BF3 adsorbate on non-crystalline InGaZnO4 with an areal density of 6.9 OH groups per nm², intact molecule, surface coverage 0.86 nm^-2; r2SCAN+rVV10 (remark: not checked against measurements; partly dissociated, with a bond stretched by over 18%; one small patch, and a learned potential made the glass; the surface is metastable, as it has a lower form; a bond of the surface opens); adsorption energy, defined as E(adsorbate/surface) − E(surface) − E(free adsorbate) -1.90 eV
In(CH3)3 on bare Cu(111), intact molecule, surface coverage 1.14 nm^-2; r2SCAN+rVV10 (remark: this method missed its lab check; at best metastable, as a reacted form is lower in r2SCAN+rVV10); adsorption energy, defined as E(adsorbate/surface) − E(surface) − E(free adsorbate) -1.14 eV